Within PBE+U, Ni2(AsO4)F (I41/amd) is found to have an atomic volume of 12.5 A^3/atom.